PBEsol on HSE06 geometries gives Cu on Ga's site in beta-Ga2O3 (C2/m) (charge +1, spin 3/2, on the Ga site with 6 O at a mean 2.00 Å, about Cs symmetry, nucleus: Ga with 4 O at 1.82 to 1.89 Å, 3.4 Å from the atom with the most spin, mean of 2 alike) (remark: not a gapped ground state in this method) a ⁶⁹Ga quadrupole coupling constant of 22.9 MHz and an integrated spin magnetization in the atom's Voronoi volume of 0.002 electrons.

r²SCAN on HSE06 geometries gives the iron-vacancy pair (Fe_Ga–V_N) in wurtzite gallium nitride (P63mc, hexagonal) (charge +2, spin 2, about Cs symmetry, nucleus: Ga with 4 N at 1.93 to 1.96 Å, 3.21 Å from the atom with the most spin, mean of 2 alike) a ⁶⁹Ga quadrupole coupling constant of 6.98 MHz and an integrated spin magnetization in the atom's Voronoi volume of 0.013 electrons.

DD-PBE0 on HSE06 geometries predicts that the zinc-zinc pair (Zn_Ga–Zn_Ga) in IGZO (P2/m, monoclinic) (Ga and Zn ordered in rows, charge 0, spin 1, about C2h symmetry, nucleus: Ga with 5 O at 1.86 to 2.20 Å, 3.8 Å from the atom with the most spin, mean of 4 alike) has a ⁶⁹Ga quadrupole coupling constant of 13.2 MHz and an integrated spin magnetization in the atom's Voronoi volume of 0.000 electrons.